Computed values

amorphous SiO2 surface with an OH density of 4.1 nm⁻², reaction WCl5 → WCl4* + Cl*, slab cell with a surface area of 1.45 nm² by r2SCAN+rVV10 (remark: one patch of a glass that a learned potential made; the slab has a lower form) -> Bader charge of the reacting Si atom at the transition state 3.24 e, Bader charge of the reacting O atom at the transition state -1.52 e, Bader charge of the reacting W atom at the transition state 2.34 e, Bader charge of the reacting Cl atom at the transition state -0.58 e